| formula | space group | case | method | remark | result |
|---|---|---|---|---|---|
| polar Pca2₁ ZrO$_{2}$ with cation-site fractions of 3.12% Ge and 3.12% Ti | - | 0 GPa, Zr$_{30}$GeTiO$_{64}$ quasirandom supercell, single configuration | r²SCAN+rVV10 | not checked against measurements | mean optical permittivity 5.08 |
| gaseous Nb(O)Me2 | - | name: dimethyloxoniobium | binary-encounter-Bethe (BEB) theory on Hartree-Fock orbitals with an ωB97M-V threshold | not checked against measurements; Hartree-Fock's electronic state may differ from DFT's | total electron-impact ionization cross section at 8 eV 0.0457 Å²; total electron-impact ionization cross section at 10 eV 0.293 Å²; total electron-impact ionization cross section at 12 eV 0.685 Å²; total electron-impact ionization cross section at 15 eV 1.78 Å²; total electron-impact ionization cross section at 20 eV 4.60 Å²; total electron-impact ionization cross section at 30 eV 8.32 Å² |
| wurtzite ZnO | P63mc | As on Zn's site, charge +1, no free-carrier scattering, 1e20 defects/cm³ | HSE06 (partly with r²SCAN force constants) + T-matrix and Boltzmann transport | the same calculation in r2SCAN missed its lab check on dopants that give free carriers | mean phonon-defect scattering rate from the mass change alone (1.5 THz) 0.020 ns⁻¹; mean phonon-defect scattering rate from the mass change alone (2 THz) 0.075 ns⁻¹; mean phonon-defect scattering rate from the mass change alone (3 THz) 1.1 ns⁻¹; mean phonon-defect scattering rate from the mass change alone (4 THz) 1.6 ns⁻¹ |
| Ni(CH$_{3}$N(CH$_{3}$)CH$_{2}$CHN(CH$_{3}$)CH$_{3}$) adspecies on (110)-oriented NiAl ending in a mixed Al/Ni layer | - | - | rev-vdW-DF2 | - | net Bader charge on the adsorbate -0.47 e; work function change on adsorption (one adsorbate per 0.94 nm²) -2.00 eV; highest harmonic wavenumber of the adsorbate 3036 cm-1 |
| gas-phase reaction GaHEt2 → GaEt2 + H | - | - | a collision-limit estimate on r²SCAN-D4//PBE0-D3(BJ) | not checked against measurements | log10 of an upper bound on the high-pressure rate constant in s⁻¹ (200 °C) -19.5; log10 of an upper bound on the high-pressure rate constant in s⁻¹ (300 °C) -13.2; log10 of an upper bound on the high-pressure rate constant in s⁻¹ (400 °C) -8.8 |
| restructured bare (0001)-oriented beta-Si$_{3}$N$_{4}$ surface after exchanging 0.7 × 10¹⁴ N atoms/cm² for 3 Cl apiece | - | 1.50 nm² supercell | r²SCAN+rVV10 | a rebuilt layer, which a real surface needn't reach | mean Bader charge before the modification (surface Si bonded to 1 Cl of the added atoms) 3.07 e; mean Bader charge after the modification (surface Si bonded to 1 Cl of the added atoms) 3.16 e; mean length of the intact back bonds to N before the modification (surface Si bonded to 1 Cl of the added atoms) 1.768 Å; mean length of the intact back bonds to N after the modification (surface Si bonded to 1 Cl of the added atoms) 1.734 Å |
| interstitial H in a stack of amorphous Al2O3 between Mo(110) electrodes with 6.2 more O per nm² | - | 3.3 Å inside the electrode from interface 1, 8.9×10¹³ per cm² | PBEsol | one site in one model; only its sign was checked against measurements | shift of the electron barrier (positive if the effective work function rises) -0.03 eV |
| 4H-CSi | - | aluminum-carbon pair (Al$_\text{Si}$–C$_\text{i}$), 4H polytype, charge 0, spin 1/2, on the quasi-cubic site of Si, about Cs symmetry, nucleus: C with 3 Si at 1.85 to 1.86 Å and 1 Al at 1.94 Å, 2.84 Å from the atom with the most spin, mean of 2 alike | HSE06 | - | isotropic ¹³C hyperfine coupling a 12.1 MHz; axial ¹³C hyperfine coupling b (A∥ = a + 2b) 1.32 MHz; net spin on the atom (in its Voronoi cell) 0.012 electrons; net s spin on the atom (in its PAW sphere) 0.002 electrons; net p spin on the atom (in its PAW sphere) 0.005 electrons |